DFT results

According to r²SCAN, CuIr$_3$TaW in R3m has a density of states N(E) averaged over approximately E$_F$ ± 0.2 eV of 0.808 states/eV per atom.